Calculated properties

rSCAN gives a 2D sheet of HfSeS (remark: doubtful) an E_vac − E_CBM of 4.96 eV. PBEsol gives a 2D sheet of ZrS2 (isotropic in-plane strain of +1%) an E_vac − E_CBM of 5.29 eV. LAK gives a 2D sheet of In5SbSe9 (with the lattice vectors of Bi5SbSe9) an E_vac − E_CBM of 4.94 eV. revPBE gives a 2D sheet of ZrPtS4 an E_vac − E_CBM of 5.15 eV. PBE gives a 2D sheet of BiInSe2Te (isotropic in-plane strain of -1%) (remark: doubtful) an E_vac − E_CBM of 4.47 eV. HSE06@PBE predicts that a sheet of GaS (on the lattice of GaSe) has an E_vac − E_CBM of 4.48 eV. PBE gives a 2D sheet of GeS (isotropic in-plane strain of -2.4%) an E_vac − E_CBM of 3.43 eV. PBE gives a 2D sheet of AgPb4O4Cl (isotropic in-plane strain of -0.5%) an E_vac − E_CBM of 2.81 eV. r2SCAN gives a 2D sheet of PbO an E_vac − E_CBM of 1.72 eV. r2SCAN gives a sheet of TiSn2S3Se3 (+1% uniaxial strain along a shortest lattice vector) (remark: doubtful) an E_vac − E_CBM of 6.03 eV. PBE predicts that a 2D sheet of PbP has an E_vac − E_CBM of 4.66 eV. PBE+D4 gives a 2D sheet of AlPN2 (isotropic in-plane strain of -0.8%) an E_vac − E_CBM of 4.18 eV. r2SCAN+SOC gives a 2D sheet of W2Se3Te (remark: doubtful) an E_vac − E_CBM of 3.50 eV. HSE06@PBE predicts that a sheet of PtSe2 (+4% uniaxial strain in its plane, at right angles to a shortest lattice vector, other dimensions held) has an E_vac − E_CBM of 4.31 eV. PBEsol predicts that a 2D sheet of MoSeTe (remark: doubtful) has an E_vac − E_CBM of 3.45 eV. PW91 predicts that a sheet of Bi2InSbTe6 (remark: doubtful) has an E_vac − E_CBM of 4.64 eV.